We ran HSE06 on CrB-type NbB in Cmcm (+1.6% biaxial strain in the (001) plane, other dimensions held) and found that its lowest zone-center optical phonon frequency (negative if imaginary) is 201.5 cm^-1.
When Ge2As2Te5 in P-3m1 (-1.5% uniaxial strain along [11-20]) is calculated with rVV10, the lowest zone-center optical phonon frequency (negative if imaginary) is -77.54 cm^-1.
We ran PBEsol on Li7O2I3 in I4/mmm (on the lattice of Li7O2Br3) and found that its lowest zone-center optical phonon frequency (negative if imaginary) is 76.34 cm^-1.
We ran PBEsol on CdGa2GeAs4 in I-42m (on the lattice of CdGa2SnAs4) and found that its lowest zone-center optical phonon frequency (negative if imaginary) is 61.15 cm^-1.